Simulation summary

r²SCAN gives an O atom (bonded to 3 In and 1 Ga; 3.10 Å from the defect) at an O vacancy holding one H (charge +1; as H on metal; the missing O was bonded to 1 In, 1 Ga and 1 Zn; nearest metals In at 2.0 Å, Zn at 2.0 Å, Ga at 3.4 Å, In at 3.6 Å and Zn at 4.1 Å) in amorphous InGaZnO4 with a low mass density of 4.75 g cm⁻³ (remark: such values missed their lab check; a learned potential made the glass) a ¹⁷O C_Q of -3.82 MHz and a η (EFG) of 0.54.
r²SCAN with semicore states predicts that an O atom (bonded to 1 In, 1 Ga and 1 Zn at 1.86 to 2.14 Å) in a-In–Ga–Zn–O with cation ratio In:Ga:Zn = 1:1:4 (defect-free, quenched sample 4) (remark: such values missed their lab check; a learned potential made the glass) has a ¹⁷O C_Q of 4.78 MHz.
r²SCAN gives an O atom (bonded to 2 Ga and 1 Zn; 3.91 Å from the defect) at interstitial H (charge -1; as H on metal; nearest metals Ga at 1.6 Å, Ga at 2.2 Å, Ga at 3.0 Å, Zn at 3.1 Å and Zn at 3.3 Å) in gallium zinc oxide (amorphous, 1 Ga per 1 Zn) (remark: such values missed their lab check; a learned potential made the glass; usually not the lowest form at this charge) a ¹⁷O C_Q of 4.77 MHz and a η (EFG) of 0.17.
HSE06 on r²SCAN geometries predicts that an O atom (bonded to 1 Ga and 2 Zn; 2.48 Å from the defect) at interstitial H (charge -1; as H on metal; nearest metals Ga at 1.7 Å, In at 1.9 Å, Zn at 2.7 Å, In at 3.1 Å and Zn at 3.2 Å) in a-In–Ga–Zn–O with cation ratio In:Ga:Zn = 1:1:2 (remark: such values missed their lab check; a learned potential made the glass; usually not the lowest form at this charge) has a ¹⁷O C_Q of 5.27 MHz.
LAK on r²SCAN geometries gives an O atom (bonded to 2 Ga and 1 Zn; 3.05 Å from the defect) at interstitial H (charge -1; as a hydroxyl; nearest metals Ga at 2.4 Å, Ga at 2.5 Å, Ga at 2.9 Å, In at 3.1 Å and Ga at 3.3 Å) in a-In–Ga–Zn–O with cation ratio In:Ga:Zn = 1:4:1 (remark: such values missed their lab check; a learned potential made the glass; metals trap two of the electrons, and in HSE06 such forms are almost never as stable as charge +1) a ¹⁷O C_Q of 5.65 MHz.
HSE06 on r²SCAN geometries predicts that an O atom (bonded to 1 Ga and 3 Zn; 3.40 Å from the defect) at interstitial H (charge -1; as H on metal; nearest metals Zn at 1.6 Å, In at 2.0 Å, Zn at 3.0 Å, Ga at 3.1 Å and Zn at 3.2 Å) in a-In–Ga–Zn–O with cation ratio In:Ga:Zn = 5:1:6 (remark: such values missed their lab check; a learned potential made the glass; usually not the lowest form at this charge) has a ¹⁷O C_Q of 4.20 MHz.
r²SCAN predicts that an O atom (bonded to 1 In and 2 Ga at 1.89 to 2.05 Å) in indium gallium oxide (amorphous, 1 In per 2 Ga) (defect-free, quenched sample 2) (remark: such values missed their lab check; a learned potential made the glass) has a ¹⁷O C_Q of 4.91 MHz and a η (EFG) of 0.16.
HSE06 on r²SCAN geometries predicts that an O atom (bonded to 3 Zn; 2.72 Å from the defect) at an O vacancy (charge +2; the missing O was bonded to 1 In, 1 Ga and 1 Zn; nearest metals Ga at 2.3 Å, Zn at 2.4 Å, In at 2.5 Å, Ga at 2.7 Å and Zn at 3.2 Å) in a-In–Ga–Zn–O with cation ratio In:Ga:Zn = 1:3:6 (remark: such values missed their lab check; a learned potential made the glass) has a ¹⁷O C_Q of 4.64 MHz.
HSE06 on r²SCAN geometries predicts that an O atom (bonded to 3 In and 1 Zn at 2.06 to 2.17 Å) in a-In–Ga–Zn–O with cation ratio In:Ga:Zn = 3:1:2 (defect-free, quenched sample 6) (remark: such values missed their lab check; a learned potential made the glass) has a ¹⁷O C_Q of 1.46 MHz.
r²SCAN gives an O atom (bonded to 2 Ga and 1 Zn at 1.84 to 1.98 Å) in a-In–Ga–Zn–O with cation ratio In:Ga:Zn = 2:3:1 (defect-free, quenched sample 2) (remark: such values missed their lab check; a learned potential made the glass) a ¹⁷O C_Q of 5.97 MHz and a η (EFG) of 0.30.
r²SCAN gives an O atom (bonded to 2 In and 1 Ga; 3.65 Å from the defect) at an O vacancy (charge +2; the missing O was bonded to 3 In; nearest metals In at 2.6 Å, In at 2.6 Å, In at 2.7 Å, In at 3.1 Å and In at 3.5 Å) in amorphous In-Ga-Zn oxide (In:Ga:Zn = 3:1:1) (remark: such values missed their lab check; a learned potential made the glass) a ¹⁷O C_Q of 5.94 MHz and a η (EFG) of 0.70.
r²SCAN gives an O atom (bonded to 2 In and 1 Ga; 3.63 Å from the defect) at interstitial H (charge -1; as a hydroxyl; nearest metals In at 2.6 Å, Ga at 2.7 Å, In at 2.8 Å, In at 2.9 Å and In at 2.9 Å) in amorphous In-Ga-Zn oxide (In:Ga:Zn = 2:2:1) (remark: such values missed their lab check; a learned potential made the glass; the structure isn't a minimum in HSE06; metals trap two of the electrons, and in HSE06 such forms are almost never as stable as charge +1; includes a lasting rearrangement of the glass) a ¹⁷O C_Q of 5.47 MHz and a η (EFG) of 0.46.